Q: What does DFT-r2SCAN give for MgRh6Ge3P in P-6m2?
A: The CIE L* is 76, the color coordinate a* is -2, the CIE 1976 b* coordinate is 7 and the C* (CIELAB color) is 8.

Task: estimate the DFT-r2SCAN result for ZrGeAs in Pnma.
Answer: CIE L* 74, color coordinate a* -1, CIE 1976 b* coordinate -5 and C* (CIELAB color) 5

Q: What does DFT-r2SCAN give for Y$_{2}$ScAl in P4/mmm?
A: The CIE L* is 79, the color coordinate a* is -1, the CIE 1976 b* coordinate is 8 and the C* (CIELAB color) is 8.

Q: What does DFT-r2SCAN give for Ta$_{2}$RuSi$_{2}$ in P4/mbm?
A: The CIE L* is 76, the color coordinate a* is 0.00, the CIE 1976 b* coordinate is 1 and the C* (CIELAB color) is 1.